Q: What does HSE give for low-density amorphous InGaZnO$_{4}$ (5.53 g/cm³) with one O atom replaced by N (on O site, pre-defect bond distances 1.88 Å to Ga and 1.96/2.03/2.12 Å to Zn) (remark: a learned potential made the glass; not checked against measurements, and a related check on crystals missed; a single hole may be bound too weakly; one site in one model; includes a lasting rearrangement of the glass)?
A: The E$_{c}$ − ε(+/0) is 0.31 eV, the E$_{c}$ − ε(0/−) is 1.14 eV, the ε(+/0) − E$_{v}$ is 2.06 eV and the ε(0/−) − E$_{v}$ is 1.23 eV.